TiZnCd2 (P4/mmm) / HSE03 (remark: doubtful: differences from other cells or methods may come from unequal k-meshes, smearings or other settings) / elastic constant C44: 53.48 GPa
FeCo2Te4 (C2/m) / GGA-PBEsol / formation energy: -0.2 eV per atom
CoPd5 (R32), -3% biaxial strain in the (0001) plane, other dimensions held / DFT-LDA / density of states within about 0.2 eV of the Fermi level: 1.304 states/eV per atom / spin polarisation near the Fermi level: -52.47 % / largest spin moment on one atom: 2.044 μB
Ba2Lu2O5 (Ima2), (100) in-plane biaxial strain of +1.5% / r²SCAN / lattice constant a: 16.35 Å / lattice constant b: 6.418 Å / lattice constant c: 6.233 Å / density: 7.154 g/cm³ / mean distance to the nearest neighbour: 2.264 Å / shortest distance from Ba to its first shell of neighbours: 2.661 Å
CaSnCl6 (R-3), in the unit cell of CaTiCl6 / PET-OMat-S (machine-learned potential) / elastic constant C44: 18.49 GPa / Poisson's ratio (Hill average): 0.263 / longitudinal speed of sound in a polycrystal: 3.660 km/s / transverse speed of sound in a polycrystal: 2.075 km/s / elastic Debye temperature: 229.8 K
MgIn2 (I4/mmm), +3% uniaxial strain along [110] / GGA-PBEsol / volume: 24 Å³ per atom
ordered Si0.3Ge0.7 (I-4m2), +1.6% strain applied along the [100] axis / HSE / computed smallest direct gap: 0.770 eV / energy relative to the unstrained cell: 2.322 meV/atom / uniaxial stress, positive in tension: 2.137 GPa
BaAgPO4 (P-42c) / GGA-PBEsol / hole mass (harmonic mean over directions): 1.952 m_e / median energy of the optical transitions: 9.677 eV / energy relative to the I-4 order: 56.20 meV/atom